A Fe substitutional on Pt in thallium hexachloroplatinate (Fm-3m, No. 225) (substitution level 1/4) was studied in HSE06, where its calculated largest gap near EF equals 2.356 eV, its calculated occupied-unoccupied gap equals 0.000 eV, its net magnetic moment of the simulation cell (spin only) equals 4 Bohr magnetons and its max. atomic spin moment ms equals 3.867 Bohr magnetons. Within r2SCAN, a neutral vacancy on the N sublattice (next to 3 W and 3 Zr) in ZrNbW2N4 (P-6m2, No. 187) (32 atoms per supercell) is found to have a D(E) averaged from about 0.4 eV below to about 0.4 eV above EF of 0.316 states/eV per atom.